Calculated properties

Q: What does DFT-HSE06 give for a germanium vacancy near the interface of SiO₂ with the (001) surface of relaxed Si₀.₂₅Ge₀.₇₅ (distance into Si₀.₂₅Ge₀.₇₅ from interface 2: 4.7 Å, first coordination shell of 3 Ge and 1 Si) (remark: one site in one model; includes a wider rearrangement of the stack; not converged with the cell's size; a broken-symmetry spin state; this method missed its lab check)?
A: The effective correlation energy U (charge -1) is 0.39 eV, the effective correlation energy U (charge -2) is 0.28 eV and the effective correlation energy U (charge -3) is 0.30 eV.

Task: estimate the r2SCAN+rVV10 result for antipolar orthorhombic (Pbca) Hf0.5Zr0.5O2 with Tm on 12.5% of the cation sites and compensating vacancies on 3.12% of the O sites (stress-free, one quasi-random Hf14Zr14Tm4O62 cell).
Answer: mean Bader charge of Tm 2.21 e, mean Bader charge of Hf 2.72 e, mean Bader charge of Zr 2.68 e and mean Bader charge of O -1.36 e

Q: What does PBEsol ΔSCF on r2SCAN+rVV10 geometries give for a C atom (in C5HF6O2; bonded to O and 2 C; one of 2 alike) of reacted hexafluoroacetylacetone (enol) (split into C5HF6O2 (on Sn) and H (on O)) on bare SnO₂ rutile (110) surface (adsorbed at a surface density of 0.78 × 10¹⁴ per cm²) (remark: its lab check passed, but had no case like this; other products may be lower; less sure, as electrons probably drifted into a level that the hole pulls down)?
A: The core-level C 1s binding energy (from the vacuum level of the adsorbate-free surface, calibrated to one measured line) is 293.11 eV.

Q: What does r2SCAN+rVV10//rev-vdW-DF2 give for CH3 adsorbed on Al-terminated RuAl(100) precovered with 11.2 CO per nm² (1.07 nm² cell) (remark: the same calculation in rev-vdW-DF2 missed its lab check on clean surfaces; the layer rearranges into a higher form than its reference, and a lower one may exist)?
A: The adsorption energy (negative if bound) is -1.11 eV and the change in adsorption energy from the clean surface (positive if weaker) is 1.01 eV.

Q: What does HISS give for a Wᵢ center in monoclinic HfO₂ [P2₁/c, no. 14] (total magnetic moment 1 μB for q = -3 and 0 μB for q = -4) (remark: one charge is never the lowest (negative U); the host also self-traps holes; such values missed their lab check)?
A: The vertical emission energy if radiative (hole capture at charge -4) is 5.23 eV.

Q: What does DFT-r2SCAN give for Ru substituting for Al at the Σ5 (210)[001] symmetric tilt grain boundary in CsCl-type NiAl (one solute atom per 0.73 nm²) (remark: not checked against measurements)?
A: The segregation energy from a substitutional site in bulk NiAl (negative if bound) (most stable site) is -1.26 eV.

Task: estimate the HISS result for a complex of one oxygen vacancy and 2 hydrogen atoms near the interface of orthorhombic-phase HfO₂(100) on amorphous SiO₂ (within orthorhombic-phase HfO₂ at a distance of 0.3 Å from interface 1) (remark: one site in one model; a metastable level in HSE06; the passivant doesn't stay bonded at the defect; includes a wider rearrangement of the stack; its depth differs with its charge; the same calculation in HSE06 missed its lab check).
Answer: transition level above valence band of orthorhombic HfO2 (+4/+3) 4.87 eV and transition level above valence band of orthorhombic HfO2 (+3/+2) 2.22 eV

Q: What does DFT-r2SCAN give for TiN(001)/a-ZrO₂/TiN(001) stack with 5.2 excess O nm⁻² and an interstitial H (in the electrode, 2.7 Å from interface 1, 8.6×10¹³ cm⁻²) (remark: one site in one model)?
A: The length of the H atom's shortest bond, to N is 1.040 Å and the Bader charge of the H atom is 0.15 e.

Q: What does HSE06 on r2SCAN geometries give for a Zn atom (bonded to 5 O; 3.50 Å from the defect) at interstitial H (charge +1; as a hydroxyl; nearest metals In at 2.5 Å, In at 2.6 Å, In at 2.6 Å, In at 2.7 Å and Ga at 2.8 Å) in a-In–Ga–Zn–O with cation ratio In:Ga:Zn = 4:1:1 (remark: such values missed their lab check; a learned potential made the glass; the sign means little, as η is near 1)?
A: The quadrupole coupling C_Q of ⁶⁷Zn is -19.0 MHz.

Q: What does DFT-r2SCAN give for a N(Te) center in sphalerite ZnTe (in the q = -1 charge state)?
A: The on-site force constant of N (in any direction) is 13.1 eV/Å².

Task: estimate the HSE06-D3(BJ)//r2SCAN+rVV10 result for the reaction Ga(THF)* + THF(g) → Ga(THF)2* at a top Ga atom (originally bonded to 3 F and 2 O) on surface-fluorinated β-Ga₂O₃(010), 11.6 F nm⁻² (1.37 nm² supercell) (remark: not checked against measurements; a state may be metastable; the surface is metastable, as it has a lower form).
Answer: reaction energy of the ligand's uptake -0.20 eV

Task: estimate the PBE0-D3(BJ)//ωB97X-D3(BJ) result for the gas-phase ion-pair formation e⁻ + Pt(OH)(hfac) → Pt(hfac)⁺ + OH⁻ + e⁻ (hfac: hexafluoroacetylacetonato) (remark: not checked against measurements).
Answer: thermochemical threshold energy at 0 K 9.93 eV

Q: What does r2SCAN with HSE06 band edges give for a Nb(In) center in tetragonal InAlP₂ [P4̄m2, no. 115]?
A: The zero phonon line (electron capture at charge +1) is 1.32 eV, the relaxation energy (electron capture at charge +1) is 0.14 eV, the mean phonon energy (electron capture at charge +1) is 36 meV, the lower bound on the Huang Rhys factor (electron capture at charge +1) is 4.0, the classical barrier to nonradiative capture (electron capture at charge +1) is 2.46 eV and the emission width at 300 K (electron capture at charge +1) is 0.22 eV.

Q: What does DD-PBE0 on r2SCAN geometries give for an added Sr atom in a-SiBCN (8% H) (in the 0 charge state, mean over the most stable site of each cell) (remark: not checked against measurements; the glass is a bond-switching model; the guest binds to a flaw of the glass in some cells; the glass settled further in some cells)?
A: The solution energy (against a free Sr atom) is -4.48 eV.

Q: What does RPBE//rev-vdW-DF2 give for CH₂OH adsorbate on Ru(0001) predosed with 1.3 dmpd per square nanometre (1.59 nm² cell, dmpd: 2,4-dimethylpentadienyl) (remark: the same calculation in rev-vdW-DF2 missed its lab check on clean surfaces)?
A: The formation energy (against CH4(g), H2O(g) and H2(g)) is 1.81 eV.

Task: estimate the RPBE result for cubic GaSb [F4̄3m, no. 216] ((110)[001] shear loading, all other σ_ij = 0).
Answer: true shear stress (at 1.4% shear strain) 0.48 GPa, true shear stress (at 3.5% shear strain) 1.22 GPa, true shear stress (at 7% shear strain) 2.39 GPa, true shear stress (at 10.5% shear strain) 3.49 GPa, true shear stress (at 14% shear strain) 4.48 GPa and true shear stress (at 17.5% shear strain) 5.42 GPa